Calculated properties

- Mo6Ni7 intermetallic [R-3m], (10-11) facet, 12.1-Å-thick slab: DFT-PBEsol surface formation energy 3.08 J/m2
- Ti8CdCu3 [C2/m]: PET-MAD-S 1.6 (machine-learned potential) enthalpy of formation -0.07 eV per atom
- Fr4HfTe4 [I-42m], (110) surface, 5.5 Å film: MS0 E_vac − E_CBM 1.68 eV
- Hf2ZrNbN4 [I-4m2], (100) surface, 6.7 Å film: DFT-PBEsol density of states N(E) averaged over approximately EF ± 0.2 eV 0.436 states/eV per atom
- Pb6Se5Te [P-3m1]: PET-OMAD-S (machine-learned potential) volume 29.2 A^3/atom
- Nb2Ni9Cu intermetallic [P4/mmm], substitutional tungsten impurity at the niobium site, on 1 of 8 sublattice sites: mBEEF density of states N(E) averaged over approximately EF ± 0.4 eV 0.644 states/eV per atom
- Hg8STe7 [Fmm2], neutral interstitial oxygen atom, 32-atom supercell, referenced to the pure elements: hybrid DFT (HSE06) (remark: doubtful: it includes the strain energy of another functional's geometry) ΔEf -0.19 eV
- OSb2Sr2Zn2 [P63/mmc], neutral oxygen vacancy, 42-atom supercell, referenced to the pure elements: DFT (LDA) (remark: doubtful: it includes the strain energy of another functional's geometry) ΔEf 4.33 eV